Simulation summary

| compound | case | functional | remark | result |
|---|---|---|---|---|
| reaction Co(acac)2(g) + 11 H2(g) → Co(s) + 2 CH3CHCH2(g) + 4 CH4(g) + 4 H2O(g) | acac: acetylacetonate | RPBE//rev-vdW-DF2 | this method missed its lab check, putting depositions too far uphill | reaction energy (electronic) -6.98 eV; thermodynamic driving force as ΔG of reaction at 200 °C, each gas at 1 bar -5.27 eV; thermodynamic driving force as ΔG of reaction at 300 °C, each gas at 1 bar -5.24 eV; thermodynamic driving force as ΔG of reaction at 400 °C, each gas at 1 bar -5.18 eV |
| low-density a-InGaZnO4 (ρ = 5.53 g/cm³) | O atom (bonded to 1 In, 1 Ga and 2 Zn; 3.00 Å from the defect) at interstitial H (charge -1; as a hydroxyl; nearest metals Zn at 2.4 Å, Zn at 2.6 Å, In at 2.8 Å, Zn at 3.2 Å and In at 3.3 Å) | HSE06 on r2SCAN geometries | such values missed their lab check; a learned potential made the glass; metals trap two of the electrons, and in HSE06 such forms are almost never as stable as charge +1 | ¹⁷O QCC (C_Q) 2.52 MHz |